Compound	Case	Functional	Remark	Mean adsorption energy per adsorbate (negative if bound) (3.2 per nm²) [eV]
layer of CH3 adsorbed on the molybdenum/silicon-terminated (110) face of tetragonal-phase MoSi2	1.25 nm² cell	RPBE//rev-vdW-DF2	not checked against measurements; lies above a mixture of thinner and denser layers in rev-vdW-DF2	-1.48